First-principles data

The (100) surface of KRh2As2 in I4/mmm (7.9 Å film) was studied in MS0 (remark: doubtful: it includes the strain energy of another functional's geometry), where its specific surface energy equals 1.1 J m-2.
A (010)-oriented surface of BaS₃Sn in Pnma, #62 (slab thickness = 5.9 Å) was studied in HSE06 hybrid DFT, where its specific surface energy equals 0.4 J m-2.
Within r2SCAN meta-GGA, a (001)-oriented surface of In₂Sn in C2/m, #12 (slab thickness = 13.0 Å) is found to have a specific surface energy of 0.3 J m-2.
A (110)-oriented surface of P₄SY₅ in I4/m, #87 (slab thickness = 12.5 Å) was studied in HSE06 hybrid DFT (remark: doubtful: it includes the strain energy of another functional's geometry), where its specific surface energy equals 1.3 J m-2.
A (100)-oriented surface of AuBr₄Cl₂CuRb₂ in I4/mmm, #139 (slab thickness = 3.7 Å) was studied in PET-MAD-S 1.6 (machine-learned potential), where its specific surface energy equals 0.2 J m-2.
A (100)-oriented surface of Ag₅BrF₄ in I4/m, #87 (slab thickness = 11.7 Å) was studied in HSEsol (remark: doubtful: it includes the strain energy of another functional's geometry), where its specific surface energy equals 0.3 J m-2.
The (010) surface of Hf3WC4 in C2/m (4.8 Å film) was studied in DFT (PBEsol), where its specific surface energy equals 3.6 J m-2.
Within r2SCAN+rVV10, a (110)-oriented surface of CuPd₂Pt in Cmcm, #63 (slab thickness = 10.8 Å) (remark: doubtful: it includes the strain energy of another functional's geometry) is found to have a specific surface energy of 2.4 J m-2.
Within PET-OMAD-S (machine-learned potential), the (100) surface of Ba2Sr3Pd in Immm (11.0 Å film) is found to have a specific surface energy of 0.4 J m-2.
Within r2SCAN meta-GGA, a (110)-oriented surface of AlMo₂Ti₃ in P4/mmm, #123 (slab thickness = 9.1 Å) is found to have a specific surface energy of 2.2 J m-2.
A (001)-oriented surface of C₂OTi₆ in P4₂/mnm, #136 (slab thickness = 13.7 Å) was studied in r2SCAN+D3(BJ)-ATM, where its specific surface energy equals 3.6 J m-2.
Within WC, a (101̄0)-oriented surface of Mg₆PdRh₂ in P3̄m1, #164 (slab thickness = 7.8 Å) (remark: doubtful: it includes the strain energy of another functional's geometry) is found to have a specific surface energy of 1.4 J m-2.
The (100) surface of PtSi in I4/mcm (8.2 Å film) was studied in r2SCAN meta-GGA, where its specific surface energy equals 1.3 J m-2.
A (010)-oriented surface of Al₂Au₂Zn in Pmmn, #59 (slab thickness = 10.8 Å) was studied in optB88-vdW (remark: doubtful: it includes the strain energy of another functional's geometry), where its specific surface energy equals 1.1 J m-2.
A (100)-oriented surface of CoO₄V in C2/m, #12 (slab thickness = 11.0 Å) was studied in PET-OMat-S (machine-learned potential), where its specific surface energy equals 0.7 J m-2.
The (001) surface of NiCu6 in C2/m (22.5 Å film) was studied in r2SCAN meta-GGA (remark: doubtful: it includes the strain energy of another functional's geometry), where its specific surface energy equals 1.8 J m-2.